{"formula": "CuNb₂", "sg": "Fmmm, no. 69", "xc": "r2SCAN", "B_0 [GPa]": 161}